Calculated properties

Q: What does r²SCAN+rVV10//rev-vdW-DF2 give for the reaction CNH* → CN* + H* on Al/Ni-terminated NiAl(110) precovered with 6.4 CN per nm² (cell cross-section 0.94 nm^2) (remark: the same calculation in rev-vdW-DF2 missed its lab check on clean surfaces' barriers; the layer rearranges into a higher form than its reference, and a lower one may exist)?
A: The ETS − EIS, with the adsorbed reactant as initial state is 1.59 eV, the reverse Ea relative to isolated adsorbed products is 1.30 eV and the TS energy shift, covered minus clean surface, gas-referenced is 1.47 eV.